Simulation summary

InGaZnO4 with an amorphous structure, metal atom (of those within 4 Å) whose 1s level changes most at an O vacancy (charge +2) by HSE06 on r2SCAN geometries (remark: such values missed their lab check; a learned potential made the glass; some sites include a lasting rearrangement of the glass) -> arithmetic mean of the unsigned ⁶⁷Zn quadrupole couplings C_Q (eQV_zz/h) at 36 such zinc sites 36.5 MHz, smallest absolute ⁶⁷Zn NQCC (C_Q) of 36 sites with Zn in that position 11.6 MHz, 36-site maximum of the magnitude of C_Q = eQV_zz/h for Zn-67 where the atom in question is Zn 59.0 MHz, ⁶⁷Zn NQCC (C_Q) magnitude scatter (1σ, N = 36 Zn sites) 14.2 MHz, mean ⁶⁷Zn abs(C_Q), 13 sites bonded to 3 O 51.2 MHz, mean ⁶⁷Zn abs(C_Q), 23 sites bonded to 4 O 28.2 MHz